{"compound": "alpha-alumina", "system": "Ga-for-Al substitution neighboring a Ga-for-Al substitution, charge +1, spin 1/2, about C1 symmetry, nucleus: Al with 6 O at 1.84 to 1.96 Å, 1.91 Å from the atom with the most spin", "method": "r²SCAN on HSE06 geometries", "remark": "the isotropic part lacks core polarization", "isotropic ²⁷Al hyperfine coupling a [MHz]": -14.3, "axial ²⁷Al hyperfine coupling b (A∥ = a + 2b) [MHz]": 0.68}
{"compound": "w-aluminum nitride", "system": "Li-for-Al substitution neighboring a Hf-for-Al substitution, charge 0, spin 1/2, about C1 symmetry, nucleus: Al with 4 N at 1.87 to 1.89 Å, 1.89 Å from the atom with the most spin, the higher in isotropic coupling's size of 2 such", "method": "DD-PBE0 on HSE06 geometries", "remark": "the isotropic part lacks core polarization", "isotropic ²⁷Al hyperfine coupling a [MHz]": -28.8, "axial ²⁷Al hyperfine coupling b (A∥ = a + 2b) [MHz]": 1.24}